{"compound": "Ga3In2P4Sb", "space_group": "No. 44", "method": "PET-MAD-S 1.6 (machine-learned potential)", "ΔEf [eV per atom]": -0.36}